gas-phase reaction Ti(nPr)4 → Ti(nPr)3 + nPr / PBE0-D3(BJ) / length of the Ti-C bond to the dissociating ligand before dissociation 2.075 Å / total WMBO to the leaving ligand 0.85 / relaxed force constant of the bond that breaks 180 N/m / Q_Bader(L), L = leaving ligand, reactant geometry -0.48 e / electronic bond dissociation energy without fragment relaxation 304 kJ mol⁻¹
gas-phase reaction Ti(CH2tBu)Cl3 → TiCl3 + CH2tBu / PBE0-D3(BJ) / length of the Ti-C bond to the dissociating ligand before dissociation 2.022 Å / total WMBO to the leaving ligand 0.94 / relaxed force constant of the bond that breaks 194 N/m / Q_Bader(L), L = leaving ligand, reactant geometry -0.30 e / electronic bond dissociation energy without fragment relaxation 259 kJ mol⁻¹
gas-phase reaction Ti(CH2tBu)(NMe2)3 → Ti(NMe2)3 + CH2tBu / PBE0-D3(BJ) / length of the Ti-C bond to the dissociating ligand before dissociation 2.123 Å / total WMBO to the leaving ligand 0.76 / relaxed force constant of the bond that breaks 162 N/m / Q_Bader(L), L = leaving ligand, reactant geometry -0.54 e / electronic bond dissociation energy without fragment relaxation 318 kJ mol⁻¹
gas-phase reaction Ti(MeCp)Me3 → Ti(MeCp)Me2 + Me / PBE0-D3(BJ) / length of the Ti-C bond to the dissociating ligand before dissociation 2.085 Å / total WMBO to the leaving ligand 0.84 / relaxed force constant of the bond that breaks 180 N/m / Q_Bader(L), L = leaving ligand, reactant geometry -0.49 e / electronic bond dissociation energy without fragment relaxation 298 kJ mol⁻¹
gas-phase reaction Ti(nPr)(NMe2)3 → Ti(NMe2)3 + nPr / PBE0-D3(BJ) / length of the Ti-C bond to the dissociating ligand before dissociation 2.118 Å / total WMBO to the leaving ligand 0.76 / relaxed force constant of the bond that breaks 168 N/m / Q_Bader(L), L = leaving ligand, reactant geometry -0.53 e / electronic bond dissociation energy without fragment relaxation 313 kJ mol⁻¹
gas-phase reaction TiPh(OMe)3 → Ti(OMe)3 + Ph / PBE0-D3(BJ) / length of the Ti-C bond to the dissociating ligand before dissociation 2.084 Å / total WMBO to the leaving ligand 0.79 / relaxed force constant of the bond that breaks 202 N/m / Q_Bader(L), L = leaving ligand, reactant geometry -0.50 e / electronic bond dissociation energy without fragment relaxation 322 kJ mol⁻¹
gas-phase reaction TiMe → Ti + Me / PBE0-D3(BJ) / length of the Ti-C bond to the dissociating ligand before dissociation 2.107 Å / total WMBO to the leaving ligand 0.84 / relaxed force constant of the bond that breaks 167 N/m / Q_Bader(L), L = leaving ligand, reactant geometry -0.60 e / electronic bond dissociation energy without fragment relaxation 287 kJ mol⁻¹
gas-phase reaction Ti(iPr)(OMe)3 → Ti(OMe)3 + iPr / PBE0-D3(BJ) / length of the Ti-C bond to the dissociating ligand before dissociation 2.085 Å / total WMBO to the leaving ligand 0.82 / relaxed force constant of the bond that breaks 187 N/m / Q_Bader(L), L = leaving ligand, reactant geometry -0.42 e / electronic bond dissociation energy without fragment relaxation 259 kJ mol⁻¹